DFT results

[HSEsol] orthorhombic Zn5SSe3Te in Imm2, orthorhombic, +1.6% (001) biaxial strain: calculated band gap = 1.9 eV
[revPBE] rhombohedral Nb2CSi in R-3m, rhombohedral, P = 15 GPa: density of states within about 0.2 eV of the Fermi energy = 0.640 states/eV per atom, avg. Fermi velocity v_F = 4.733 10⁵ m/s
[optB86b-vdW] hexagonal Na5LiSe6 in P-62m, hexagonal, P = 1.5 GPa (remark: doubtful: the k-mesh, or the interpolation on it, may be too coarse): density of states within about 0.4 eV of the Fermi energy = 0.280 states/eV per atom
[rev-vdW-DF2] Sn4S3Se5 in Cm, -4.5% biaxial strain in the (010) plane, other dimensions held: mean NN distance = 2.608 Å, shortest S nearest-neighbour distance = 2.555 Å, longest S–neighbour distance in the first coordination sphere = 2.627 Å
[PBEsol] alpha-manganese(II) sulfide, constrained to the CdS lattice: magnetic moment = 2.5 μB per atom
[revPBE] tetragonal Zr3CN2 in I4/mmm, tetragonal: density of states within about 0.2 eV of the Fermi energy = 0.270 states/eV per atom
[LDA] Pt3Pd4NiSi8 in Pm, at 12 GPa: calculated band gap = 0.0 eV
[vdW-DF-C09] NbRu in P4/mmm (remark: doubtful: the average over energy may be far from the value at the Fermi level itself, and can even change the other way): density of states within about 0.2 eV of the Fermi energy = 1.165 states/eV per atom
[optB88-vdW] monoclinic CdZnNb2S7 in C2, monoclinic, -0.75% (001) biaxial strain (remark: doubtful): effective mass of electrons = 1.33 m₀
[r2SCAN] orthorhombic TaNb3C4 in Pmmm, orthorhombic, ε_[001] = +1.5%, uniaxial: atomic volume = 11 Å^3/atom
[PBEsol] tetragonal Cd2ZnTe3 in I-4m2, tetragonal, -3% uniaxial deformation along [001], cell otherwise fixed: lowest zone-center optical phonon frequency (negative if imaginary) = 26.81 cm^-1
[SevenNet-l3i5 (machine-learned potential)] B32 LiIn (remark: without LO-TO splitting): highest Γ-point phonon frequency = 217 cm^-1
[PBE] trigonal CdPbSeTe in P3m1, trigonal, constrained to the CdHgSeTe lattice (remark: without LO-TO splitting): highest Γ-point phonon frequency = 182 cm^-1
[Stillinger-Weber (force field)] orthorhombic Cd2Hg2SeSTe2 in Pmm2, orthorhombic, -0.75% (010) biaxial strain: elastic strain energy = 0.794 meV atom⁻¹, mean in-plane stress σ_∥ (positive = tensile) = -0.569 GPa
[PBEsol] rhombohedral TaNbCN in R3m, rhombohedral, +2% (0001) biaxial strain: atomic volume = 11 Å^3/atom
[PBE] cubic Ca3Pb in Pm-3m, cubic, ε_[001] = -0.8%, uniaxial: avg. Fermi velocity v_F = 2.430 10⁵ m/s, elastic strain energy = 0.224 meV atom⁻¹, uniaxial normal stress (compression negative) = -0.328 GPa